Calculated properties

amorphous In-Ga-Zn oxide (In:Ga:Zn = 4:1:1), O atom (neighbours Zn at 2.02 Å (which has 5 O), Zn at 2.03 Å (5 O), In at 2.11 Å (5 O), In at 2.26 Å (6 O)), defect-free, quenched sample 7, 1 eV broadening, energy scale calibrated to ZnO's measured peak / r²SCAN with half a core hole (remark: not checked against measurements; a learned potential made the glass) / oxygen K-edge photoabsorption cross section at peak 1 of 4 1.04 Mb / cross section at the 2nd of 4 maxima in the O K-edge NEXAFS 0.88 Mb / σ_peak (O K-edge XAS, peak 3 of 4) 0.93 Mb / absolute height of the 4th of 4 oxygen K-edge XAS peaks 0.38 Mb
amorphous In-Zn oxide (In:Zn = 5:1), O atom (neighbours Zn at 1.86 Å (which has 4 O), Zn at 2.01 Å (5 O), In at 2.12 Å (5 O), In at 2.27 Å (5 O); 2.72 Å from the defect) at an O vacancy (charge 0; the missing O was bonded to 2 In and 2 Zn; nearest metals In at 1.6 Å, Zn at 1.9 Å, In at 2.2 Å, Zn at 2.7 Å and In at 3.8 Å), 1 eV broadening, energy scale calibrated to ZnO's measured peak / r²SCAN with half a core hole (remark: not checked against measurements; a learned potential made the glass; it may ionize in a larger cell) / oxygen K-edge photoabsorption cross section at peak 1 of 3 1.01 Mb / cross section at the 2nd of 3 maxima in the O K-edge NEXAFS 0.79 Mb / σ_peak (O K-edge XAS, peak 3 of 3) 0.77 Mb
a-InGaZnO (In:Ga:Zn = 3:1:1), O atom (neighbours Ga at 1.87 Å (which has 4 O), In at 2.09 Å (5 O), In at 2.16 Å (5 O)), defect-free, melt-quenched sample 6, broadened by 1 eV, energy scale aligned to the experimental peak of ZnO / r²SCAN with half a core hole (remark: not checked against measurements; a learned potential made the glass) / oxygen K-edge photoabsorption cross section at peak 1 of 4 0.93 Mb / cross section at the 2nd of 4 maxima in the O K-edge NEXAFS 1.07 Mb / σ_peak (O K-edge XAS, peak 3 of 4) 0.59 Mb / absolute height of the 4th of 4 oxygen K-edge XAS peaks 0.50 Mb
a-InZnO (In:Zn = 1:3), O atom (neighbours Zn at 2.02 Å (which has 4 O), Zn at 2.03 Å (4 O), In at 2.20 Å (5 O), In at 2.24 Å (6 O)), defect-free, melt-quenched sample 6, broadened by 1 eV, energy scale aligned to the experimental peak of ZnO / r²SCAN with half a core hole (remark: not checked against measurements; a learned potential made the glass) / oxygen K-edge photoabsorption cross section at peak 1 of 4 0.94 Mb / cross section at the 2nd of 4 maxima in the O K-edge NEXAFS 0.96 Mb / σ_peak (O K-edge XAS, peak 3 of 4) 0.83 Mb / absolute height of the 4th of 4 oxygen K-edge XAS peaks 0.49 Mb
a-InGaZnO (In:Ga:Zn = 1:2:1), O atom (of a hydroxyl; neighbours Ga at 1.89 Å (which has 4 O), In at 2.23 Å (6 O); H at 0.975 Å; 0.98 Å from the defect) at interstitial H (charge +1; as a hydroxyl; nearest metals Ga at 2.5 Å, In at 2.7 Å, In at 3.0 Å, Zn at 3.0 Å and Ga at 3.1 Å), broadening width 1 eV, energies corrected to reproduce the experimental peak in ZnO / r²SCAN with a full core hole (remark: not checked against measurements; a learned potential made the glass) / oxygen K-edge photoabsorption cross section at peak 1 of 3 1.50 Mb / cross section at the 2nd of 3 maxima in the O K-edge NEXAFS 1.24 Mb / σ_peak (O K-edge XAS, peak 3 of 3) 0.43 Mb
a-InGaZnO4 (cooling rate 270 K/ps), O atom (neighbours Ga at 1.85 Å (which has 4 O), Ga at 2.01 Å (5 O), In at 2.08 Å (5 O)), defect-free, melt-quenched sample 8, broadened by 1 eV, energy scale aligned to the experimental peak of ZnO / r²SCAN with half a core hole (remark: not checked against measurements; a learned potential made the glass) / oxygen K-edge photoabsorption cross section at peak 1 of 2 1.27 Mb / cross section at the 2nd of 2 maxima in the O K-edge NEXAFS 0.56 Mb
amorphous Ga-Zn oxide (Ga:Zn = 5:1), O atom (neighbours Ga at 1.85 Å (which has 4 O), Ga at 1.88 Å (3 O), Zn at 2.18 Å (5 O); 2.71 Å from the defect) at an O vacancy (charge 0; the missing O was bonded to 3 Ga; nearest metals Ga at 1.5 Å, Ga at 1.9 Å, Ga at 2.5 Å, Ga at 3.1 Å and Ga at 3.5 Å), 1 eV broadening, energy scale calibrated to ZnO's measured peak / r²SCAN with a full core hole (remark: not checked against measurements; a learned potential made the glass) / oxygen K-edge photoabsorption cross section at peak 1 of 2 0.93 Mb / cross section at the 2nd of 2 maxima in the O K-edge NEXAFS 1.06 Mb
a-InGaO (In:Ga = 1:5), O atom (neighbours Ga at 1.85 Å (which has 4 O), Ga at 1.99 Å (5 O), In at 2.25 Å (6 O)), defect-free, melt-quenched sample 4, broadened by 1 eV, energy scale aligned to the experimental peak of ZnO / LAK with a full core hole on r²SCAN geometries (remark: not checked against measurements; a learned potential made the glass) / oxygen K-edge photoabsorption cross section at peak 1 of 3 0.86 Mb / cross section at the 2nd of 3 maxima in the O K-edge NEXAFS 0.77 Mb / σ_peak (O K-edge XAS, peak 3 of 3) 0.35 Mb